Simulation summary

initially clean TiN(100) in which N is replaced by 2 O, 5.6 per square nanometre, recoil ejection of Ti from the surface, kick along the outward normal to the Ti atom, which has 1 Ti-N and 4 Ti-O bonds to the surface and is outermost, 0.71 nm² cell at 0 K, one trajectory after a recoil of 14.67 eV by r2SCAN molecular dynamics → restoring force on the titanium atom at t = 79.63 fs 0.88 eV/Å, restoring force on the titanium atom at t = 99.28 fs 0.48 eV/Å, restoring force on the titanium atom at t = 121.73 fs 0.36 eV/Å